Q: What does MS-B86bl give for BaLaSi2 (No. 63)?
A: The N(E) within ~0.4 eV of EF is 0.648 states/eV per atom.

Task: estimate the DFT (r2SCAN) result for the Te(As) defect (next to 4 In) in In4Ga3As3Sb4 (No. 1) (1 in 6).
Answer: calculated HOMO-LUMO energy gap ΔEHL 0.000 eV

Q: What does DFT-PBEsol give for the (110) LaYAg2 surface (No. 123) (7.7 Å film)?
A: The WF is 3.18 eV.

Q: What does DFT (LDA) give for the (100) ScTiN surface (No. 62) (10.6 Å film) (remark: doubtful: it includes the strain energy of another functional's geometry)?
A: The specific surface energy is 2.08 J/m2.

Task: estimate the DFT (r2SCAN) result for InGa2Al2B3P8 (No. 3).
Answer: volume per atom 17.4 Å³/atom

Q: What does r2SCAN+SOC give for the V(In)^× defect (site 1 of 2) in CdIn2SeTe3 (No. 1) (35-atom cell, from the pure elements) (remark: doubtful: it includes the strain energy of another functional's geometry)?
A: The formation energy is 3.36 eV.

Task: estimate the DFT-PBEsol result for the V(Sr)^× defect (10-fold site) in Ba2Sr2Pd (No. 123) (30-atom cell, from the pure elements).
Answer: formation energy 1.36 eV

Q: What does DFT (r2SCAN) give for Nb3VB4 (No. 7)?
A: The crystal density is 7.125 g/cc, the mean NN distance is 2.115 Å, the cell length a is 4.489 Å, the b is 4.489 Å, the unit-cell parameter c is 8.914 Å and the conventional-cell β is 104.6 °.

Q: What does DFT (LDA) give for the Sb(Te) defect (next to 1 Ga and 2 In) in a sheet of In2Ga4Te3S3 (16.7% Sb) (remark: doubtful)?
A: The net spin magnetic moment per cell is 0.254 μ_B and the largest local magnetic moment (spin contribution) is 0.024 μ_B.

Task: estimate the hybrid DFT (HSE06) result for the (11-20) TiSi2C3 surface (No. 156) (9.4 Å film) (remark: doubtful: it includes the strain energy of another functional's geometry).
Answer: specific surface energy 2.35 J/m2

Q: What does hybrid DFT (HSE06) give for the (11-20) La2CoNiO6 surface (No. 148) (8.1 Å film) (remark: doubtful: it includes the strain energy of another functional's geometry)?
A: The specific surface energy is 1.04 J/m2.

Q: What does DFT (r2SCAN) give for the (110) surface of BeH2 (I-42d) (8.3 Å film)?
A: The specific surface energy is 0.95 J/m2.

Q: What does DFT-PBEsol give for the Ge(Sb) defect in Ca3InNSb2 (No. 71) (1 in 10)?
A: The substitution energy E_sub is 1.34 eV.

Q: What does DFT (LDA) give for a (10-10)-oriented film of VNi3 (about 8 Å thick, with Pd for the outermost Ni)?
A: The WF is 5.26 eV.

Q: What does DFT (r2SCAN) give for the P(O) defect in BaBi2O6 (No. 162) (1 in 18)?
A: The avg. dopant–NN distance (2 neighbors) is 2.156 Å and the per-atom volume change ΔV/V0 is 6.297 %.

Q: What does DFT (r2SCAN) give for a (100)-oriented film of HfAgZn (about 8 Å thick (on the ordered crystal's own axes), with Cu for the outermost Ag)?
A: The N(E) within ~0.2 eV of EF is 0.834 states/eV per atom.

Task: estimate the PET-OMat-S (machine-learned potential) result for the Cu(Pd) defect in Cr3PdN (No. 166) (1 in 7).
Answer: substitution energy E_sub 0.84 eV

Task: estimate the DFT (r2SCAN) result for VTaNbC3 (No. 156).
Answer: E_f -0.64 eV per atom

Q: What does HSE06+D3 give for a two-dimensional crystal of MgWO4 (No. 15) (2 layers)?
A: The electron affinity χ is 3.92 eV.

Q: What does PBEsol+SOC give for the Mg(Pd) defect in B2 PdCu (No. 221) (25% Mg)?
A: The N(E) within ~0.4 eV of EF is 0.335 states/eV per atom.

Task: estimate the HSEsol result for the Ta(Pu) defect in SrPuO4 (No. 166) (25% Ta).
Answer: net spin magnetic moment per cell 5 μ_B and largest local magnetic moment (spin contribution) 2.076 μ_B

Task: estimate the DFT (r2SCAN) result for NbAu4 (No. 87) (remark: doubtful: the average over energy may be far from the value at the Fermi level itself, and can even change the other way).
Answer: N(E) within ~0.4 eV of EF 0.722 states/eV per atom

Task: estimate the r2SCAN+SOC result for the Cd(In) defect (8-fold site) in La3YIn4 (No. 123) (1 in 16) (remark: doubtful: it includes the strain energy of another functional's geometry).
Answer: substitution energy E_sub 0.45 eV

Q: What does DFT (r2SCAN) give for the Ga(Sn) defect in Fe2MnSnN (No. 123) (12.5% Ga) (remark: doubtful)?
A: The N(E) within ~0.4 eV of EF is 0.652 states/eV per atom and the spin polarization near EF is -49.75 %.